Simulation summary

[DFT (PBEsol)] sarcopside-type Ni3P2O8 (P21/c, #14): maximum atom-resolved spin moment = 1.613 μ_B
[r2SCAN meta-GGA] TaSi2CGe2 (Cm, #8): volumetric mass density = 6.365 g cm⁻³, mean nearest-neighbour (NN) spacing = 2.090 Å, cell parameter a = 12.90 Å, cell parameter along the b axis = 3.036 Å, lattice parameter c = 5.876 Å, lattice parameter β (conventional cell) = 116.6 °
[DFT (PBEsol)] Hf8Al2C3N3 (P-3m1, #164): average volume per atom = 13.8 Å³/atom
[revTPSS] V6FeGe (Pm-3): density of states within about 0.2 eV of the Fermi energy = 0.945 states/eV per atom
[r²SCAN+rVV10] PtMgO2 (R-3m, #166) (remark: doubtful): density of states within about 0.2 eV of the Fermi energy = 0.749 states/eV per atom, mean carrier speed at the Fermi energy = 2.528 10⁵ m/s
[rVV10] YBr (P-3m1, #164), in the YI lattice: lowest optical phonon frequency at Γ (imaginary shown as negative) = 27.87 cm-1
[DFT (PBEsol)] InScO3 (Cm, #8): average volume per atom = 12.6 Å³/atom
[DFT-LDA] RuIr (Pm-3m, #221): magnetization M = 0.00 μ_B/atom
[PET-OMAD-S (machine-learned potential)] ZrCd2 (I4/mmm, #139), (001)-plane biaxial strain: -3%: strain energy = 6.064 meV atom⁻¹, average in-plane stress (tensile positive) = -1.925 GPa
[DFT (PBEsol)] Co5Cu (P-62m, #189), +2.4% axial strain in the [1-100] direction: magnetization M = 1.37 μ_B/atom
[DFT (PBEsol)] PbSi2C3 (P3m1), at 1.5 GPa (remark: without LO-TO splitting): highest phonon wavenumber at q = 0 (without LO–TO splitting) = 877 cm-1
[HSE06 hybrid DFT] GeBiSbS4, atomically thin sheet (remark: doubtful: the step to a band edge, which was taken from another method's bands, may not hold here): ionization potential (IP) = 6.31 eV